Task: estimate the HSE06 on r2SCAN geometries result for a Zn atom (bonded to 4 O; 3.50 Å from the defect) at interstitial H (charge -1; as H on metal; nearest metals Zn at 1.7 Å, Zn at 1.7 Å, Ga at 2.2 Å, In at 2.8 Å and In at 3.0 Å) in amorphous InGaZnO4 (remark: such values missed their lab check; a learned potential made the glass; usually not the lowest form at this charge).
Answer: QCC C_Q for Zn-67 22.9 MHz

Task: estimate the r²SCAN result for a Zn atom (bonded to 4 O at 1.96 to 2.07 Å) in amorphous indium zinc oxide with an atomic In:Zn ratio of 1:3 (defect-free, quenched sample 4) (remark: such values missed their lab check; a learned potential made the glass).
Answer: QCC C_Q for Zn-67 33.7 MHz and EFG tensor asymmetry 0.56

Q: What does HSE06 on r2SCAN geometries give for a Zn atom (with a share of the trapped electrons; neighbours O at 1.96, 2.06 and 2.07 Å; nearest metal In at 2.62 Å; 2.63 Å from the defect) at interstitial H (charge -1; as a hydroxyl; nearest metals Zn at 2.3 Å, Zn at 2.6 Å, Zn at 2.6 Å, Zn at 2.6 Å and Zn at 2.7 Å) in amorphous indium zinc oxide with an atomic In:Zn ratio of 1:2 (remark: such values missed their lab check; a learned potential made the glass; it may ionize in a larger cell; metals trap two of the electrons, and in HSE06 such forms are almost never as stable as charge +1)?
A: The QCC C_Q for Zn-67 is 23.4 MHz and the EFG tensor asymmetry is 0.54.

Task: estimate the HSE06 on r2SCAN geometries result for a Zn atom (bonded to 4 O at 1.96 to 2.03 Å) in amorphous gallium zinc oxide with an atomic Ga:Zn ratio of 1:2 (defect-free, quenched sample 2) (remark: such values missed their lab check; a learned potential made the glass).
Answer: QCC C_Q for Zn-67 -14.7 MHz

Task: estimate the LAK on r2SCAN geometries result for a Zn atom (bonded to 4 O at 1.94 to 2.09 Å) (the lower in coupling of 2 such) in amorphous In-Zn oxide (In:Zn = 1:1) (defect-free, quenched sample 1) (remark: such values missed their lab check; a learned potential made the glass).
Answer: QCC C_Q for Zn-67 16.3 MHz

Q: What does HSE06 on r2SCAN geometries give for a Zn atom (bonded to 5 O at 1.93 to 2.35 Å) in amorphous In-Ga-Zn oxide (In:Ga:Zn = 5:1:3) (defect-free, quenched sample 1) (remark: such values missed their lab check; a learned potential made the glass)?
A: The QCC C_Q for Zn-67 is -28.2 MHz.

Q: What does r²SCAN give for a Zn atom (bonded to 4 O; 3.08 Å from the defect) at interstitial H (charge -1; as H on metal; nearest metals Zn at 1.7 Å, In at 2.0 Å, Zn at 2.4 Å, Zn at 3.1 Å and Ga at 3.3 Å) in amorphous In-Ga-Zn oxide (In:Ga:Zn = 1:1:4) (remark: such values missed their lab check; a learned potential made the glass; usually not the lowest form at this charge)?
A: The QCC C_Q for Zn-67 is -10.7 MHz and the EFG tensor asymmetry is 0.50.

Task: estimate the r2SCAN with semicore states result for a Zn atom (bonded to 4 O at 1.92 to 2.21 Å) in amorphous indium gallium zinc oxide with an atomic ratio of In:Ga:Zn = 3:1:1 (defect-free, quenched sample 2) (remark: such values missed their lab check; a learned potential made the glass).
Answer: QCC C_Q for Zn-67 25.2 MHz

Task: estimate the HSE06 on r2SCAN geometries result for a Zn atom (bonded to 4 O; 3.76 Å from the defect) at an O vacancy (charge +2; the missing O was bonded to 4 Zn; nearest metals Zn at 1.9 Å, Zn at 2.4 Å, Zn at 2.7 Å, Zn at 2.8 Å and Ga at 3.1 Å) in amorphous gallium zinc oxide with an atomic Ga:Zn ratio of 1:5 (remark: such values missed their lab check; a learned potential made the glass; includes a lasting rearrangement of the glass).
Answer: QCC C_Q for Zn-67 20.6 MHz

Q: What does r2SCAN with semicore states give for a Zn atom (bonded to 5 O at 2.01 to 2.22 Å) in amorphous In-Ga-Zn oxide (In:Ga:Zn = 4:2:3) (defect-free, quenched sample 1) (remark: such values missed their lab check; a learned potential made the glass)?
A: The QCC C_Q for Zn-67 is -11.2 MHz.

Task: estimate the r²SCAN result for a Zn atom (neighbours O at 1.99, 2.05, 2.06 and 2.21 Å; H at 1.72 Å; nearest metal Zn at 2.91 Å; 1.72 Å from the defect) at interstitial H (charge -1; as H on metal; nearest metals Zn at 1.7 Å, Zn at 1.8 Å, Ga at 2.5 Å, Zn at 3.1 Å and Ga at 3.3 Å) in amorphous gallium zinc oxide with an atomic Ga:Zn ratio of 1:1 (remark: such values missed their lab check; a learned potential made the glass; usually not the lowest form at this charge).
Answer: QCC C_Q for Zn-67 23.6 MHz and EFG tensor asymmetry 0.10

Q: What does HSE06 on r2SCAN geometries give for a Zn atom (bonded to 5 O; 3.16 Å from the defect) at interstitial H (charge -1; as H on metal; nearest metals In at 1.8 Å, In at 1.9 Å, Zn at 2.2 Å, Zn at 2.9 Å and Zn at 3.2 Å) in amorphous In-Ga-Zn oxide (In:Ga:Zn = 1:1:2) (remark: such values missed their lab check; a learned potential made the glass; usually not the lowest form at this charge; includes a lasting rearrangement of the glass)?
A: The QCC C_Q for Zn-67 is -6.5 MHz.